Calculated properties

| crystal | symmetry | case | method | remark | result | experiment |
|---|---|---|---|---|---|---|
| rhombohedral As2SSe2 | R-3m, #166 | (0001)-plane biaxial strain: -0.75% | HSE06+D3(BJ) | - | calculated direct gap E_g,dir 0.808 eV | - |
| B4 magnesium selenide | - | +2% (0001) biaxial strain, out-of-plane dimension fixed | HSE | - | calculated band gap E_g 3.4 eV | unstrained MgSe (zincblende, F-43m): band gap = 4.0 eV |
| tetragonal MoRuSi | I4mm, #107 | - | r²SCAN | - | bulk resistivity at room temperature 36 μΩ·cm | - |
| tetragonal HfSnSe | P4/nmm, #129 | - | r²SCAN+rVV10 | - | V/N 21 Å3/atom | - |
| cubic CoIn4 | Pm-3m, #221 | - | r²SCAN | - | lattice constant a 4.956 Å; mass per unit volume 7.070 g/cm^3; mean nearest-neighbour distance 2.683 Å | - |
| tetragonal LaCo2Ge2 | I4/mmm, #139 | - | GGA-PBEsol | without LO-TO splitting | highest-frequency Γ mode without LO–TO splitting 288 1/cm | - |
| orthorhombic SrCaCdAsSb | Cmc21, #36 | - | r²SCAN+D4 | - | calculated band gap E_g 0.9 eV | - |
| rhombohedral Sc2Co3Ga | R-3m, #166 | -0.5% [1-100] uniaxial strain | HSE | - | wavenumber of the lowest-lying optical phonon at the Brillouin zone centre (negative if imaginary) 92.16 1/cm | - |
| tetragonal niobium digermanide | I4/mmm, #139 | - | HISS | - | mean density of states in a window of roughly ±0.2 eV centred on E_F 0.234 states/eV per atom; mean magnitude of the group velocity on the Fermi surface 9.072 10⁵ m/s | - |
| MoWO5 | I4mm | - | PET-OMat-S (machine-learned potential) | - | wavenumber of the lowest-lying optical phonon at the Brillouin zone centre (negative if imaginary) -57.05 1/cm | - |
| HfTiFe4 | F-43m | - | r²SCAN | doubtful | lattice constant a 6.935 Å; mass per unit volume 8.958 g/cm^3; mean nearest-neighbour distance 2.591 Å | - |
| trigonal Be3PbS3Se | P3m1, #156 | - | B3LYP | - | calculated band gap E_g 1.2 eV | - |
| orthorhombic TaTiZn4 | Pmmm, #47 | in the ZrTiZn4 lattice | r²SCAN | - | mean nearest-neighbour distance 2.607 Å; mean Ta-site bond distance (CN = 14) 2.916 Å | - |
| hexagonal V4ZnAlN2 | P-6m2, #187 | - | r²SCAN | - | calculated band gap E_g 0.0 eV | - |
| L12 TiRh3 | - | -3% [001] uniaxial strain | HSE | - | mean density of states in a window of roughly ±0.2 eV centred on E_F 0.594 states/eV per atom; mean magnitude of the group velocity on the Fermi surface 5.618 10⁵ m/s; strain-induced change in total energy 11.60 meV atom⁻¹; uniaxial tensile stress (negative in compression) -8.923 GPa | - |
| orthorhombic Ti4CN3 | Cmmm, #65 | - | r²SCAN | - | calculated band gap E_g 0.0 eV | - |